Calculated properties

At the PBE0-D3(BJ)//ωB97X-D3(BJ) level, dissociative electron capture by gaseous Ni(CO)₂ to form the Ni(CO)⁻ anion and neutral CO (remark: not checked against measurements) shows a thermochemical threshold energy at 0 K of 1.33 eV.
According to B2GP-PLYP-D3(BJ)//ωB97X-D3(BJ), the gas-phase dissociative ionization e⁻ + SiH(OMe) → SiH⁺ + OCH3 + 2 e⁻ (remark: not checked against measurements) has a thermochemical threshold energy at 0 K of 12.50 eV.
According to PBE0-D3(BJ)//ωB97X-D3(BJ), the gas-phase dissociative ionization e⁻ + HfCp(NMe2)3 → Hf(NMe2)3 + Cp⁺ + 2 e⁻ (remark: not checked against measurements) has a thermochemical threshold energy at 0 K of 12.47 eV.
At the r2SCAN-D4//ωB97X-D3(BJ) level, the gas-phase dissociative ionization e⁻ + AsH2(tBu) → AsH2⁺ + tBu + 2 e⁻ (remark: not checked against measurements) shows a thermochemical threshold energy at 0 K of 11.79 eV.
According to r2SCAN-D4//ωB97X-D3(BJ), the gas-phase dissociative electron attachment e⁻ + BCl3(py) → BCl2(py)⁻ + Cl (py: pyridine) (remark: not checked against measurements) has a thermochemical threshold energy at 0 K of 2.77 eV.
According to ωB97M-V//ωB97X-D3(BJ), the gas-phase dissociative ionization e⁻ + HfCl3(NHMe) → HfCl3⁺ + NHMe + 2 e⁻ (remark: not checked against measurements) has a thermochemical threshold energy at 0 K of 12.20 eV.
At the ωB97M-V//ωB97X-D3(BJ) level, the gas-phase ion-pair formation e⁻ + AlMe(nBu) → AlMe⁺ + nBu⁻ + e⁻ (remark: not checked against measurements) shows a thermochemical threshold energy at 0 K of 9.32 eV.
At the ωB97M-V//ωB97X-D3(BJ) level, the gas-phase dissociative electron attachment e⁻ + SbH2(NEtMe) → SbH(NEtMe) + H⁻ (remark: not checked against measurements) shows a thermochemical threshold energy at 0 K of 1.87 eV.
At the ωB97M-V//ωB97X-D3(BJ) level, the gas-phase ion-pair formation e⁻ + Mg(O2CH) → Mg⁺ + O2CH⁻ + e⁻ (remark: not checked against measurements) shows a thermochemical threshold energy at 0 K of 7.72 eV.
At the B2GP-PLYP-D3(BJ)//ωB97X-D3(BJ) level, the gas-phase ion-pair formation e⁻ + HONO → NO2⁺ + H⁻ + e⁻ (parent molecule: nitrous acid) (remark: not checked against measurements) shows a thermochemical threshold energy at 0 K of 12.09 eV.
At the CCSD(T)//ωB97X-D3(BJ) level, the dissociative attachment process e + NiI(NH₂) → I⁻ + Ni(NH₂) in the gas phase (remark: not checked against measurements; spin-contaminated) shows a thermochemical threshold energy at 0 K of 0.00 eV.
According to CCSD(T)//ωB97X-D3(BJ), the gas-phase dissociative ionization e⁻ + BBr3(SMe2) → BBr2(SMe2)⁺ + Br + 2 e⁻ (remark: not checked against measurements) has a thermochemical threshold energy at 0 K of 9.59 eV.
According to PBE0-D3(BJ)//ωB97X-D3(BJ), the GeH₃⁻ + H dissociation channel of electron attachment to an isolated GeH₄ molecule (remark: not checked against measurements) has a thermochemical threshold energy at 0 K of 1.88 eV.
According to B2GP-PLYP-D3(BJ)//ωB97X-D3(BJ), the gas-phase dissociative electron attachment e⁻ + GeCl(OEt) → Ge(OEt) + Cl⁻ (remark: not checked against measurements) has a thermochemical threshold energy at 0 K of 0.77 eV.
According to r2SCAN-D4//ωB97X-D3(BJ), the gas-phase dissociative electron attachment e⁻ + HfCp2F2 → HfCpF2 + Cp⁻ (remark: not checked against measurements) has a thermochemical threshold energy at 0 K of 2.12 eV.
According to B2GP-PLYP-D3(BJ)//ωB97X-D3(BJ), the gas-phase dissociative electron attachment e⁻ + MoH5 → MoH4⁻ + H (remark: not checked against measurements) has a thermochemical threshold energy at 0 K of 0.90 eV.
At the ωB97M-V//ωB97X-D3(BJ) level, the gas-phase dissociative ionization e⁻ + SnPhCl3 → SnCl3 + Ph⁺ + 2 e⁻ (remark: not checked against measurements) shows a thermochemical threshold energy at 0 K of 11.37 eV.
At the B2GP-PLYP-D3(BJ)//ωB97X-D3(BJ) level, the gas-phase DEA channel GaBr₃(CO) + e⁻ → GaBr₂(CO)⁻ (as loosely bound fragments) + Br (remark: not checked against measurements) shows a thermochemical threshold energy at 0 K of 0.60 eV.
At the r2SCAN-D4//ωB97X-D3(BJ) level, the gas-phase dissociative electron attachment e⁻ + (SiMe2OMe)2O → CH3OSi(CH3)2OSi(CH3)2OCH2 + H⁻ (parent molecule: 1,3-dimethoxytetramethyldisiloxane) (remark: not checked against measurements) shows a thermochemical threshold energy at 0 K of 3.17 eV.
At the PBE0-D3(BJ)//ωB97X-D3(BJ) level, the gas-phase dissociative electron attachment e⁻ + Htriaz → (CH3)2CHNNNH + iPr⁻ (parent molecule: 1,3-diisopropyltriazene) (remark: not checked against measurements) shows a thermochemical threshold energy at 0 K of 3.45 eV.
At the B2GP-PLYP-D3(BJ)//ωB97X-D3(BJ) level, the dissociative attachment process e + CoFCl₂ → Cl⁻ + CoFCl in the gas phase (remark: not checked against measurements) shows a thermochemical threshold energy at 0 K of -1.78 eV.
At the B2GP-PLYP-D3(BJ)//ωB97X-D3(BJ) level, the gas-phase dissociative ionization e⁻ + SiH3(nBu) → SiH2(nBu) + H⁺ + 2 e⁻ (remark: not checked against measurements) shows a thermochemical threshold energy at 0 K of 17.43 eV.
At the PBE0-D3(BJ)//ωB97X-D3(BJ) level, the gas-phase EI fragmentation pathway Hf(OH)₃ + e⁻ → [Hf(OH)₂]⁺ + OH + 2e⁻ (remark: not checked against measurements) shows a thermochemical threshold energy at 0 K of 11.85 eV.
According to PBE0-D3(BJ)//ωB97X-D3(BJ), the gas-phase EI fragmentation pathway MoO₂(NH₂)₂ + e⁻ → [MoO₂(NH₂)]⁺ + NH₂ + 2e⁻ (remark: not checked against measurements) has a thermochemical threshold energy at 0 K of 12.26 eV.
At the B2GP-PLYP-D3(BJ)//ωB97X-D3(BJ) level, non-resonant production of the Ge⁺/F⁻ ion pair by electron impact on gaseous GeF (remark: not checked against measurements) shows a thermochemical threshold energy at 0 K of 9.63 eV.
At the r2SCAN-D4//ωB97X-D3(BJ) level, the gas-phase ion-pair formation e⁻ + GeMeBr3 → GeMeBr2⁺ + Br⁻ + e⁻ (remark: not checked against measurements) shows a thermochemical threshold energy at 0 K of 7.52 eV.
According to ωB97M-V//ωB97X-D3(BJ), Cl⁻ formation from gaseous TaCl₂Br by electron-induced ion-pair dissociation, leaving TaClBr⁺ (remark: not checked against measurements; a ground state's spin is unsure) has a thermochemical threshold energy at 0 K of 8.86 eV.
According to PBE0-D3(BJ)//ωB97X-D3(BJ), the gas-phase dissociative ionization e⁻ + Fe(acac)2 → Fe(acac) + acac⁺ (rearranged) + 2 e⁻ (acac: acetylacetonato) (remark: not checked against measurements; a ground state's spin is unsure) has a thermochemical threshold energy at 0 K of 13.16 eV.
At the B2GP-PLYP-D3(BJ)//ωB97X-D3(BJ) level, the gas-phase ion-pair formation e⁻ + ZrCpF2 → ZrCpF⁺ + F⁻ + e⁻ (remark: not checked against measurements) shows a thermochemical threshold energy at 0 K of 9.41 eV.
At the CCSD(T)//ωB97X-D3(BJ) level, the dissociative (e,2e) reaction of gas-phase LaH leading to H⁺ and atomic La (remark: not checked against measurements; includes a large, rough spin-orbit shift; spin-contaminated; an atom's spin-orbit lowering may be too small) shows a thermochemical threshold energy at 0 K of 16.22 eV.
At the CCSD(T)//ωB97X-D3(BJ) level, the dissociative attachment process e + CHClI₂ → Cl⁻ + CHI₂ in the gas phase (remark: not checked against measurements) shows a thermochemical threshold energy at 0 K of -0.46 eV.
According to CCSD(T)//ωB97X-D3(BJ), the gas-phase dissociative ionization e⁻ + GaCl(NEtMe) → Ga(NEtMe) + Cl⁺ + 2 e⁻ (remark: not checked against measurements) has a thermochemical threshold energy at 0 K of 15.33 eV.